DFT results

crystal	system	functional	remark	mean ICOHP of the intact back bonds to C before the modification (surface Si bonded to 1 F of the added atoms) [eV]	mean ICOHP of the intact back bonds to C after the modification (surface Si bonded to 1 F of the added atoms) [eV]
4H-SiC(11-20) with 11.2 F per nm² adsorbed onto the initially bare surface	A = 1.07 nm² per surface cell	r2SCAN+rVV10	a rebuilt layer, which a real surface needn't reach; from a provisional projection	-8.12	-7.40